Computed values

H-decorated O vacancy near the interface of amorphous HfO2 on amorphous InGaZnO4 (1.9 Å deep in a-HfO2, measured from interface 1) was studied in HISS (remark: one site in one model; shallow levels aren't counted; the passivant doesn't stay bonded at the defect; includes a wider rearrangement of the stack), where its stable charge state q for any E_F in the a-InGaZnO4 gap equals 3 e.